First-principles data

Within DFT (r2SCAN), Co at the Σ11 (113)[1-10] symmetric tilt grain boundary in fcc Ir (one solute atom per 0.86 nm²) (remark: not checked against measurements; may not be fully relaxed) is found to have a solute energy at the fracture surface, left in place after cleavage, relative to substitutional solution in bulk Ir (negative = segregates) of -0.28 eV.